Calculated properties

Formula, Space group, Theory, Permittivity at 633 nm (ε1), Permittivity at 633 nm (ε2)
Sc3AuC, Pm-3m, r²SCAN, 6.3, 12
Mn5Ru3, Pmmm, r²SCAN, 1.5, 21
Sr2IrZn3Ge4, P-4m2, r²SCAN, -3.5, 8.7
Ba2Au3In4Sb, P-4m2, r²SCAN, -2.8, 18
Ba2CaZn6, P6/mmm, r²SCAN, -11, 8.2
YPt4CuGa2, R-3m, r²SCAN, -6.4, 20
Ti2WPd, P4/mmm, r²SCAN, -3.0, 42
YAg2Ga, P63/mmc, r²SCAN, 4.5, 13